First-principles data

Task: estimate the r2SCAN+rVV10 result for perovskite SrTiO3 with 3 Nd for Sr and 3 Al for Ti in 8 formula units (one quasi-random cell, stress-free, space group P1) (remark: not checked against measurements).
Answer: mean bond length of Sr 2.687 Å, shortest bond of Sr 2.506 Å, effective coordination number of Sr 10.8, largest displacement of Sr from its ideal site 0.13 Å, mean bond length of Nd 2.592 Å and shortest bond of Nd 2.458 Å

Q: What does r2SCAN meta-GGA give for interstitial O in amorphous In-Ga-Zn oxide (In:Ga:Zn = 2:3:1) (remark: a learned potential made the glass; not checked against measurements; it may sooner change its charge at some sites; a lower hop is often missed)?
A: The standard deviation over sites of the lowest single-hop barrier (charge -2, the spare oxide ion moves on) is 0.30 eV.

Q: What does r2SCAN+rVV10 give for the GaN (0001) face bearing H2O on one in four first-layer Ga atoms and OH on all the others, once it has adsorbed 7.6 HCl/nm² (1.05 nm² cell) (remark: a rebuilt layer, which a real surface needn't reach; from a provisional projection; the polar slab has an unscreened field; the starting surface has a lower form)?
A: The mean Cl-Ga ICOHP (added Cl bonded to 1 Ga) is -6.16 eV and the mean Cl-Ga bond order ICOBI (added Cl bonded to 1 Ga) is 0.75.

Q: What does r2SCAN meta-GGA give for B on the C site neighboring Mg on the Si site (B(C)–Mg(Si)) in 4H-SiC (on the quasi-cubic site of C and the quasi-cubic site of Si, net spin 2 μB at charge +1 and 1 μB at charge 0, in a metastable form at charge 0) (remark: one charge is never the lowest (negative U); such values missed their lab check)?
A: The relaxation energy (charge +1, from the geometry of charge 0) is 0.35 eV, the Huang Rhys factor (charge +1, from the geometry of charge 0) is 6.3, the effective phonon energy (charge +1, along the +1/0 configuration coordinate) is 48 meV, the relaxation energy (charge 0, from the geometry of charge +1) is 0.32 eV, the Huang Rhys factor (charge 0, from the geometry of charge +1) is 5.8 and the effective phonon energy (charge 0, along the +1/0 configuration coordinate) is 46 meV.

Q: What does G0W0@r2SCAN + r2SCAN relaxation energies give for an Au interstitial defect (Au(i)) in ordered PbZr0.5Ti0.5O3 in R3m (remark: a lower state may be missing; spin-orbit coupling matters here, and is left out; less sure for a partly filled d or f shell; the host's gap is unsure; not converged with the cell's size; not checked against measurements)?
A: The transition level above valence band (+3/+1) is 1.48 eV and the transition level above valence band (+1/-1) is 2.98 eV.

Q: What does HSE06 hybrid DFT give for substitutional F at the O site in a-InGaZnO with In:Ga:Zn = 1:3:2 (at an O site originally bonded to Ga at 1.84 Å, Ga at 1.85 Å, Zn at 1.99 Å, Fermi level at the conduction band minimum, against ½F2 and ½O2) (remark: a learned potential made the glass; not checked against measurements; one site in one model; it settled at another place or with other bonds)?
A: The formation energy (charge +1) is -0.38 eV.

Task: estimate the r2SCAN+rVV10 result for the band of the C-C stretch of CH3 bonded to C (mixed with the rock of CH3 bonded to C; the 3rd highest in wavenumber of 3 such; 4 modes per cell) at the reacting site after the step Si-H* + Hf(NEt2)4 → Si-Hf(NEt2)3* + HNEt2 on H/Si(100)-(2×1) at 1 ML coverage (one H on each dimerized Si) (1.2 nm² cell) (remark: the product may have lower forms).
Answer: mean length of the stretching bonds 1.521 Å, Cartesian force constant between the bond's two atoms (along the bond) 18.1 eV/Å² and share of the named motion in the band 39 %

Q: What does G0W0@ωB97X-D3(BJ)//ωB97X-D3(BJ) give for gaseous TiCl3(hfac) (name: trichloro(hexafluoroacetylacetonato)titanium) (remark: not checked against measurements)?
A: The binding energy of occupied level 13 (counted from the highest, with levels of like energy grouped) is 16.0 eV, the binding energy of occupied level 14 (counted from the highest, with levels of like energy grouped) is 16.6 eV, the binding energy of occupied level 15 (counted from the highest, with levels of like energy grouped) is 16.6 eV, the binding energy of occupied level 16 (counted from the highest, with levels of like energy grouped) is 17.0 eV, the binding energy of occupied level 17 (counted from the highest, with levels of like energy grouped) is 17.4 eV and the binding energy of occupied level 18 (counted from the highest, with levels of like energy grouped) is 17.6 eV.